optB88-vdW//rev-vdW-DF2 gives the reaction Rh(cod)(Cp)* → Rh(cyclo[CCHCHCHCH])(cod)* + H* on Rh(111) precovered with 5.7 NH per nm² (1.57 nm² cell, cod: 1,5-cyclooctadiene) (remark: the same calculation in rev-vdW-DF2 missed its lab check on clean surfaces' barriers; it binds differently on the clean surface) a TS energy shift, covered minus clean surface, gas-referenced of 0.77 eV. optB88-vdW//rev-vdW-DF2 gives the reaction Mo((CH3)3CN)2(N(CH3)2)2* → Mo((CH3)3CN)2(N(CH3)2)* + N(CH3)2* on Si-terminated tetragonal MoSi2(112) precovered with 15.7 Si per nm² (1.65 nm² cell) (remark: the same calculation in rev-vdW-DF2 missed its lab check on clean surfaces' barriers; the surface itself rearranges; the layer rearranges into a lower form than its reference; the search may have missed a lower arrangement of the layer; the layer is metastable; the clean surface was searched harder than the layer; it binds differently on the clean surface) a TS energy shift, covered minus clean surface, gas-referenced of -0.20 eV. r²SCAN+rVV10//rev-vdW-DF2 gives the decomposition of surface-bound RuO₄ to surface-bound RuO₃ and O on Ru(0001) already carrying 9.8 O adatoms per nm² (1.02 nm² cell) (remark: the same calculation in rev-vdW-DF2 missed its lab check on clean surfaces' barriers; the saddle has no imaginary mode on a rigid slab; the layer rearranges into a higher form than its reference, and a lower one may exist; it binds differently on the clean surface; the clean surface's value is doubtful) a TS energy shift, covered minus clean surface, gas-referenced of 2.46 eV. rev-vdW-DF2 predicts that the reaction MoCp(CO)2(NO)* → MoCp(CO)(NO)* + CO* on Mo(110) precovered with 1.7 (Cp) per nm² (1.75 nm² cell) (remark: this method missed its lab check on clean surfaces' barriers; the clean surface's value is doubtful) has a TS energy shift, covered minus clean surface, gas-referenced of -0.22 eV. RPBE//rev-vdW-DF2 predicts that CH₃CCHCCH₃* → CH₃CCHCCH₂* + H* on Al-terminated θ-CuAl₂(001) with 10.9 O/nm² preadsorbed (1.46 nm² cell) (remark: the layer has a lower arrangement that the search missed; the barrier may be too high, as the path starts above the reactants' lowest state; the surface itself rearranges; the layer rearranges into a higher form than its reference, and a lower one may exist; may include a further rebuilding of the surface) has a TS energy shift, covered minus clean surface, gas-referenced of 2.10 eV. RPBE//rev-vdW-DF2 predicts that the reaction Ni(CH2CHCH2)(Cp)* → Ni(CH2CHCH2)* + (Cp)* on Al/Ni-terminated NiAl(110) precovered with 12.8 Al per nm² (0.94 nm² cell) (remark: DFT didn't follow the whole path; it binds differently on the clean surface; the clean surface's value is doubtful) has a TS energy shift, covered minus clean surface, gas-referenced of -1.32 eV. RPBE//rev-vdW-DF2 predicts that the reaction Ti(CH3CH(CH3)O)4* → Ti(CH3CH(CH3)O)3(CH3C(CH3)O)* + H* on Al-terminated Al3Ti(110) precovered with 5.9 CH3 per nm² (1.87 nm² cell) (remark: the barrier may be too low, as DFT didn't follow the whole path; it binds differently on the clean surface) has a TS energy shift, covered minus clean surface, gas-referenced of 4.88 eV. optB88-vdW//rev-vdW-DF2 gives the reaction Ir(acac)3* → Ir(acac)2* + acac* on Ir(111) precovered with 1.2 acac per nm² (1.61 nm² cell, acac: acetylacetonate) (remark: the same calculation in rev-vdW-DF2 missed its lab check on clean surfaces' barriers; the barrier may be far too high, as the path may not begin at the reactant's lowest pose; the clean surface was searched harder than the layer; DFT didn't follow the whole path; the clean surface's value is doubtful) a TS energy shift, covered minus clean surface, gas-referenced of 0.37 eV. optB88-vdW//rev-vdW-DF2 gives the dissociation of Si₂H₆* into SiH₃SiH₂* and H* on the Si-terminated CoSi₂(111) surface precovered with 16.1 Si atoms/nm² (1.12 nm² cell) (remark: the same calculation in rev-vdW-DF2 missed its lab check on clean surfaces' barriers; the clean surface's value is doubtful; it binds differently on the clean surface) a TS energy shift, covered minus clean surface, gas-referenced of 0.65 eV. RPBE//rev-vdW-DF2 predicts that the reaction NiCp2* → Ni(Cp)* + (Cp)* on Ni/Si-terminated NiSi(111) precovered with 1.9 (Cp) per nm² (1.54 nm² cell) (remark: DFT didn't follow the whole path; the clean surface's value is doubtful) has a TS energy shift, covered minus clean surface, gas-referenced of 0.84 eV. optB88-vdW//rev-vdW-DF2 gives the elementary step Si₃H₈* → SiH₃SiH₂SiH₂* + H* on the Si termination of C54-TiSi₂(111) at 8.8 nm⁻² Si precoverage (1.36 nm² cell) (remark: the same calculation in rev-vdW-DF2 missed its lab check on clean surfaces' barriers; it binds differently on the clean surface) a TS energy shift, covered minus clean surface, gas-referenced of 0.71 eV. r²SCAN+rVV10//rev-vdW-DF2 gives the reaction ScCl* → Sc* + Cl* on Al/Sc-terminated Al3Sc(111) precovered with 12.1 N per nm² (1.16 nm² cell) (remark: the same calculation in rev-vdW-DF2 missed its lab check on clean surfaces' barriers; the layer has a lower arrangement that the search missed; the barrier may be too high, as the path starts above the reactants' lowest state; the surface itself rearranges; the layer rearranges into a higher form than its reference, and a lower one may exist; may include a further rebuilding of the surface) a TS energy shift, covered minus clean surface, gas-referenced of -2.66 eV.